Simulation summary

bilayer of HfSSe (Se-Hf-S from the bottom) on GaSe midway between AbbA BcA and AbbA CaB stacking, atomic planes listed from the bottom, A/B/C for anions, layers strained to share one in-plane unit cell / r2SCAN+rVV10 (remark: not checked against measurements) / total energy with respect to AbbA BcA stacking: 18.31 meV per unit cell / interlayer separation measured between the facing planes of atoms: 3.354 Å / potential step (top vacuum minus bottom vacuum): 28.9 mV
a parallel bilayer of CdCl2 on GaSe with its upper layer shifted 5/6 of the cell's long diagonal from AbbA AbC stacking, sites lettered from the bottom, anions in capitals, strained to a common lattice, AbbA BcA is at 1/3 / r2SCAN+rVV10 (remark: not checked against measurements) / total energy with respect to AbbA BcA stacking: 37.80 meV per unit cell / interlayer separation measured between the facing planes of atoms: 3.543 Å / potential step (top vacuum minus bottom vacuum): 26.7 mV
GaS-supported PtSSe layer (Se-Pt-S bottom to top) in AbbA CaB registry, atomic planes listed from the bottom, A/B/C for anions, layers strained to share one in-plane unit cell / rev-vdW-DF2 (remark: not checked against measurements; sensitive to the choice of valence shells) / total energy with respect to AbbA BcA stacking: -6.91 meV per unit cell / interlayer separation measured between the facing planes of atoms: 3.096 Å